First-principles data

compound  case  theory  E_form [eV]
Sr2PbO4-type dicadmium stannate  neutral missing Cd atom (v_{Cd}), 28-atom host supercell, chemical potentials taken from the elemental phases  PBEsol  4.61